Cl-on-Se substitutional defect in suspended monolayer 2H-WSe2 subjected to 4% equibiaxial tension / r2SCAN+rVV10 (remark: depends on the cell's size; a lower bound, as the guest's own compounds aren't counted; not checked against measurements) / E_form of the neutral defect, W-rich, Cl reference: Cl2 gas 0.12 eV / E_form of the neutral defect, Se-rich, Cl reference: Cl2 gas 0.86 eV
K adsorbed on free-standing single-layer 2H-MoTe2 / r2SCAN+rVV10 (remark: depends on the cell's size; a carrier spreads over the cell; not checked against measurements) / ΔHf(q = 0) vs bcc K -0.71 eV
S_W in free-standing monolayer 2H-WS2 / HSE06 (remark: not checked against measurements) / formation energy when neutral (from α-S and bcc W) 6.94 eV / E^f(q = 0) at the W-rich limit 8.31 eV / E^f(q = 0) at the S-rich limit 4.19 eV
Bi adsorbed on free-standing single-layer 2H-MoS2 / rev-vdW-DF2 (remark: not checked against measurements) / ΔHf (neutral, Δμ_Bi = 0, bulk Bi reference) 2.37 eV